Calculated properties

Calculations on the reaction [C4H9S]* + Y(MeCp)3 → MeCp* + [C4H9S]Y(MeCp)2 (Y(MeCp)3 = tris(methylcyclopentadienyl)yttrium) at a full inhibitor layer of butanethiol (bound by BuSH → C4H9S* + ½ H2; 5.6 per nm²) on clean TiN (100) facet (1.78 nm² cell, gas at 10 Pa) with transition-state theory on optB88-vdW//r2SCAN+rVV10 (remark: not checked against measurements; an inhibitor lifts off the surface, over an unknown barrier; from a constrained structure, not a true saddle; the reference layer relaxed to a lower form; with estimated vibrations) yield a log10 of the reaction probability per collision (250 °C) of -46.7.